{"formula": "rhombohedral ordered TlGa1.5Al1.5Te5", "sg": "R32", "xc": "r2SCAN meta-GGA", "total magnetic moment per atom [Bohr magnetons per atom]": 0.00}
{"formula": "Tl2InGaTe4", "sg": "C2/c", "xc": "r2SCAN+rVV10", "total magnetic moment per atom [Bohr magnetons per atom]": 0.00}
{"formula": "orthorhombic Rh6VO4(PO4)5", "sg": "Amm2", "xc": "r2SCAN meta-GGA", "total magnetic moment per atom [Bohr magnetons per atom]": 0.00}
{"formula": "cubic Ba2InNbO6", "sg": "Fm-3m", "xc": "r2SCAN meta-GGA", "total magnetic moment per atom [Bohr magnetons per atom]": 0.00}